Computed values

CoPt2Sn (space group No. 123), using the RhPt2Sn cell parameters; DFT-LDA; net moment: 0.25 μB per atom
Cu2GeMgTe4 (space group No. 121), using the MgCu2SiTe4 cell parameters; TPSSh (remark: doubtful); computed band gap: 0.73 eV
AuCuSr2 (space group No. 38); OFR2; density of states within about 0.2 eV of the Fermi level: 0.562 states/eV per atom; mean Fermi velocity: 5.000 10⁵ m/s
V2NbC2 (space group C2/c); rev-vdW-DF2 (remark: doubtful: it includes the strain energy of another functional's geometry); energy of formation: -0.54 eV per atom
AgNaPo (space group No. 129); rSCAN; volume: 27.4 Å³ per atom
L12 FePd3, ε_biax = +1.5% in the (110) plane; MEAM (force field); lowest optical phonon at the zone centre (negative if imaginary): 113.7 cm⁻¹
CuGe3NiO8 (space group No. 8), ε_biax = -2.25% in the (100) plane; GW (G0W0@r2SCAN) (remark: doubtful); computed band gap: 3.74 eV
CNbRu (space group No. 156); r2SCAN meta-GGA (remark: doubtful); resistivity from phonons at 300 K (in the basal plane): 109.6 μΩ cm; resistivity from phonons at 300 K (along c): 69.39 μΩ cm; electron-phonon coupling constant λ: 2.078; electrons' mean free path at 300 K: 0.949 nm